CsInC2S6 (space group R-3, no. 148) by PBEsol => volume 25.8 Å³ per atom